Calculated properties

Within r2SCAN, cubic Sc₆Sn₂C (Fm-3m) is found to have a wavelength (dip in reflectance) of 700 nm and a reflectance (dip in reflectance) of 37 %.
tetragonal Mg₂AlSi₂ (P4/mbm) was studied in r2SCAN, where its wavelength (dip in reflectance) equals 670 nm and its reflectance (dip in reflectance) equals 48 %.
Within r2SCAN, Ni6ZnAl8 (R-3) is found to have a wavelength (dip in reflectance) of 430 nm and a reflectance (dip in reflectance) of 36 %.
Within r2SCAN, tetragonal Sr₂Ag₃InSn₄ (P-4m2) is found to have a wavelength (dip in reflectance) of 650 nm and a reflectance (dip in reflectance) of 50 %.